Calculated properties

Compound & Space group & Theory & Remark & Result \\
\hline
Ti$_{2}$GaSi$_{3}$ & C2 & r2SCAN, with independent particles & - & film k at 365 nm 2.27; index of refraction of the film at 365 nm 3.54 \\
NiTi$_{2}$O$_{5}$ & C2/c & r2SCAN+U & without scattering by spins & κ$_{ph}$,a (300 K, r2SCAN+U BTE) 8.26 W/(m K); b-axis κ$_{L}$ at 300 K from the phonon BTE with r2SCAN+U 8.35 W/(m K); r²SCAN+U Boltzmann transport lattice thermal conductivity κ$_{lat}$ along [001] at 300 K 9.48 W/(m K); largest principal value of the r2SCAN+U BTE lattice thermal conductivity tensor at 300 K 9.49 W/(m K); directionally averaged isotopically pure lattice thermal conductivity κ$_{lat}$ at 300 K from the Boltzmann transport equation with r²SCAN+U 8.71 W/(m K) \\